DFT results

hexagonal Ti5Si3, Cu_Si defect, Cu doping level: 8.33% by r²SCAN => lattice parameter along the a axis 7.439 Å, unit cell dimension c 5.124 Å, avg. dopant–NN distance (11 neighbors) 2.713 Å, ΔV_atom/V_atom -0.012 %
SrCa3Zn (Cm), (010) face, 8.2 Å thick film by HSE (remark: doubtful: it includes the strain energy of another functional's geometry) => surface energy γ 0.52 J/m2
SnGe10Si (P3m1), neutral Ge vacancy (site 3 of 10), 48-atom cell, from the pure elements by PET-OMAD-S (machine-learned potential) => defect formation energy 2.12 eV
SrCu3Ge2 (C2/m), (100) surface, 14.2 Å film by GGA-PBEsol => density of states within about 0.2 eV of the Fermi energy 0.324 states/eV per atom
CsH (P-6m2), V_Cs⁰ defect, 36-atom simulation cell by GGA-PBEsol (remark: doubtful) => total magnetization of the cell 0.275 Bohr magnetons, maximum local spin moment 0.007 Bohr magnetons
Mn3WO6 (R-3), Mo_W defect (site 1 of 2), 1/4 substitution by PBEsol+SOC (remark: not the ground state) => total magnetization of the cell 59.96 Bohr magnetons, maximum local spin moment 4.370 Bohr magnetons, max. abs. orbital moment on a single atom 0.036 Bohr magnetons
Hg2SeTe (Pmn21), (110) surface, 8.0 Å film by mBEEF => ionization potential 5.87 eV
Ag3Br2Cl2 (P-1) by GGA-PBEsol => density of states within about 0.4 eV of the Fermi energy 0.378 states/eV per atom
Mg2SiO4 (P-3m1), Pt_Mg defect (site 2 of 2), Pt doping level: 6.25% by r²SCAN+D3(BJ) => total magnetization of the cell 2 Bohr magnetons, maximum local spin moment 1.295 Bohr magnetons
Ti6SnSb2 (P-62m), (10-10) face, 6.2 Å thick film by HSE => density of states within about 0.2 eV of the Fermi energy 0.870 states/eV per atom
Ti23SbAl8C16 (P3m1) by r²SCAN+SOC => density of states within about 0.4 eV of the Fermi energy 0.315 states/eV per atom
Y2Si2O7 (P21/m), Se substituting for O (site 5 of 5), 1 in 28 by GGA-PBEsol (remark: doubtful: the cell isn't fully relaxed) => substitution energy E_sub 4.77 eV
AcOBr (P4/nmm), Ac_i⁰ defect, 24-atom simulation cell by GGA-PBEsol => total magnetization of the cell 1 Bohr magnetons, maximum local spin moment 0.130 Bohr magnetons
Sm2O2S (P-3m1) by rMS-RPBEl => density of states within about 0.4 eV of the Fermi energy 1.181 states/eV per atom, spin polarization around the Fermi energy 100 %, maximum local spin moment 4.988 Bohr magnetons
RhAsS (Pca2_1), Ir_Rh defect, 1/8 substitution by optB86b-vdW => calculated largest spacing between adjacent energy levels near the Fermi level 1.162 eV, calculated E_LUMO − E_HOMO 1.162 eV [observed: undoped RhAsS (phase not stated): band gap 1.2 eV]
Ti3NbRu4 (P4/mmm), (110) face, 8.7 Å thick film by r²SCAN+rVV10 => electron work function 4.66 eV
Sc3PdGa2 (P4/mmm) by GGA-PBEsol => atomic volume 17.9 Å3/atom
CsCrVCl6 (P312), (11-20) face, 9.3 Å thick film by GGA-PBEsol => magnetization M 0.67 Bohr magnetons per atom
scheelite LuPO4, (001) face, 13.7 Å thick film by DFT-LDA => ionization potential 7.59 eV
Ru2PtAl3 (Cmmm), Zn_Al defect (14-fold site), 1/12 substitution by HSE => density of states within about 0.4 eV of the Fermi energy 0.242 states/eV per atom
Hf2TiTaN (P4/mmm), neutral Ta-on-Ti antisite, 30-atom cell by HSE => density of states within about 0.4 eV of the Fermi energy 0.457 states/eV per atom
IrSbP (P2_1/c), (010) face, 6.2 Å thick film by r²SCAN => ionization potential 5.17 eV
LaAuCu4 (F-43m), neutral La vacancy, 24-atom cell, from the pure elements by DFT-LDA (remark: doubtful: it includes the strain energy of another functional's geometry) => defect formation energy 4.25 eV
RhPtAl2 (P4/mmm) by DFT-LDA => atomic volume 13.5 Å3/atom